| formula | space group | case | functional | remark | result |
|---|---|---|---|---|---|
| periodic bulk crystal of PdCl2 | Pnnm | etch reaction PdCl2(s) + 2 HI(g) → PdI2(g) + 2 HCl(g) | HSE06-D3(BJ)//r²SCAN+rVV10 | only r2SCAN+rVV10 has a lab check's verdict; another spin state is close in energy | net reaction energy per atom removed 1.62 eV |
| Ga1 N1 | - | Mn replacing Ga adjacent to Zn replacing Ga, charge 0, spin 3/2, about Cs symmetry, nucleus: Zn with 4 N at 2.00 to 2.13 Å, part of the defect, 3.2 Å from the atom with the most spin | r²SCAN on HSE06 geometries | - | quadrupole coupling constant of ⁶⁷Zn 22.1 MHz; N↑ − N↓ in the atom's Voronoi cell 0.002 electrons |